{"compound": "rhombohedral CsGeCl3", "space_group": "R3m", "method": "SCAN", "formation enthalpy [eV per atom]": -1.55}